CuZnW2O8 (P1), at 300 K
functional: r2SCAN meta-GGA
phononic part of the thermal conductivity: 4.4 W/(m K)
lattice thermal conductivity κl in the absence of isotopic disorder: 4.4 W/(m K)
phonon thermal conductivity for a grain size of 100 nm: 3.2 W/(m K)
thermal diffusivity due to phonons: 1.6 mm²/s
heat capacity at constant volume (Cv): 2.80 MJ/(m³ K)
heat-capacity-weighted anharmonic linewidth-to-frequency ratio in percent: 2.3

ordered Mg₀.₂₅Zn₀.₇₅Te (#121), at 300 K
functional: r2SCAN+rVV10
phononic part of the thermal conductivity: 13 W/(m K)
lattice thermal conductivity κl in the absence of isotopic disorder: 13 W/(m K)
phonon thermal conductivity for a grain size of 100 nm: 4.2 W/(m K)
thermal diffusivity due to phonons: 9.6 mm²/s
heat capacity at constant volume (Cv): 1.35 MJ/(m³ K)
heat-capacity-weighted anharmonic linewidth-to-frequency ratio in percent: 1.0

Ba₂InGaS₅ (#36), at 300 K
functional: r2SCAN+rVV10
lattice thermal conductivity (κl) along [100]: 1.3 W/(m K)
b-axis lattice thermal conductivity: 0.60 W/(m K)
lattice part of the thermal conductivity along c: 0.79 W/(m K)

ZnIrAsO₆ (#163), at 600 K
functional: r2SCAN meta-GGA
lattice thermal conductivity (κl) along [100]: 4.1 W/(m K)
b-axis lattice thermal conductivity: 4.1 W/(m K)
lattice part of the thermal conductivity along c: 2.1 W/(m K)